Calculated properties

At the transition-state theory on rev-vdW-DF2//r²SCAN+rVV10 level, the reaction HfCl4 → HfCl4* (between the inhibitors) at a full inhibitor layer of acetylacetone (enol) (bound by Hacac → C5H7O2* + ½ H2; 3.4 per nm²), less one molecule per cell, on clean (100)-oriented TiN surface (1.78 nm² surface unit cell, gas-phase pressure of 10 Pa) (remark: not checked against measurements; from a constrained structure, not a true saddle; the top may be a constrained point on the way into the layer; with estimated vibrations) shows a log10 of the site-normalized net reaction rate in s⁻¹ at 150 °C, with competing channels neglected of 4.2, a log10 of the site-normalized net reaction rate in s⁻¹ at 250 °C, with competing channels neglected of 2.5 and a log10 of the site-normalized net reaction rate in s⁻¹ at 350 °C, with competing channels neglected of 0.1. At the r²SCAN level, an O atom (bonded to 4 In; 3.96 Å from the defect) at an O vacancy holding one H (charge -1; as H on metal; the missing O was bonded to 3 In; nearest metals In at 2.1 Å, In at 2.1 Å, In at 3.1 Å, In at 3.6 Å and Ga at 3.7 Å) in amorphous 10:1:1 indium-gallium-zinc oxide (remark: such values missed their lab check; a learned potential made the glass; it may ionize in a larger cell; metals trap two of the electrons, and in HSE06 such forms are almost never as stable as charge +1; includes a lasting rearrangement of the glass) shows a ¹⁷O quadrupole coupling C_Q (eQV_zz/h) of 1.61 MHz and a quadrupole asymmetry parameter η of 0.52. At the HSE level, Mg_Ti–Vac_O in anatase (TiO2) (lowest-energy structure taken separately for each charge) (remark: not checked against measurements) shows a lowest principal value of the force dipole tensor at defect charge q = 0 (positive when it dilates the crystal) of 3.7 eV, a P2 (q = 0), elastic dipole tensor eigenvalue with P1 ≤ P2 ≤ P3 (positive for expansion) of 5.8 eV and an elastic dipole tensor, max. principal value (q = 0, > 0 for expansion) of 10.4 eV. According to LAK on r²SCAN geometries, an O atom (bonded to 3 In and 1 Zn; 3.77 Å from the defect) at interstitial H (charge -1; as a hydroxyl; nearest metals In at 2.6 Å, Zn at 2.6 Å, In at 2.6 Å, Zn at 2.7 Å and In at 2.9 Å) in amorphous In-Zn oxide (In:Zn = 1:1) (remark: such values missed their lab check; a learned potential made the glass; it may ionize in a larger cell; metals trap two of the electrons, and in HSE06 such forms are almost never as stable as charge +1) has a ¹⁷O quadrupole coupling C_Q (eQV_zz/h) of -2.07 MHz. At the scalar-relativistic ωB97M-V level, an isolated neutral Ar–I atom pair (most stable electronic state found within the spin-unrestricted approach) (remark: unlike r2SCAN's) shows a N↑ − N↓ at 0.25 Å separation of 3. According to r²SCAN, nitrogen incorporated in place of oxygen in an amorphous In-Zn-O network (In-to-Zn ratio of 1 to 2) (O site originally coordinated by three Zn at 1.92, 1.99 and 2.06 Å and one In at 2.28 Å) (remark: a learned potential made the glass; not checked against measurements, and a related check on crystals missed; one site in one model) has a (1+/1-) level relative to the valence band maximum of 0.89 eV. According to r²SCAN+rVV10, wurtzite AlN co-doped with Ga (16.7% of cation sites) and Gd (16.7% of cation sites) (cell and ions relaxed to zero stress, single Al32Ga8Gd8N48 SQS cell) has an ECN of Al of 4.0, an average bond distance of Al to its bonded neighbors of 1.909 angstrom, an ECN of Ga of 4.0, an average bond distance of Ga to its bonded neighbors of 1.965 angstrom, an ECN of Gd of 4.0 and an average bond distance of Gd to its bonded neighbors of 2.236 angstrom. At the GGA-PBEsol level, polar orthorhombic (Pca21) HfO2 with Sn on 6.25% of the cation sites ((001) film at -2% biaxial strain, one quasi-random Hf30Sn2O64 cell, single domain, axis 1 the long one and 3 along the polarization as counted from fluorite) (remark: not checked against measurements) shows a 33 component of the piezoelectric stress tensor e of -0.85 C/m², a 31 component of the piezoelectric stress tensor e of -1.07 C/m², a 32 component of the piezoelectric stress tensor e of -1.44 C/m², a 15 component of the piezoelectric stress tensor e of -0.07 C/m² and a 24 component of the piezoelectric stress tensor e of 0.75 C/m².